* loss of one O atom from adsorbed COOH to the Rh(100) surface, leaving COH* and O*: rev-vdW-DF2 O-C bond length in the transition state (breaking bond) 1.97 Å, TS imaginary mode frequency with a frozen slab (absolute value) 462 cm⁻¹, net atomic Bader charges summed over the adsorbate in the transition state -0.68 e, zero-point vibrational energy correction to the forward reaction barrier -0.07 eV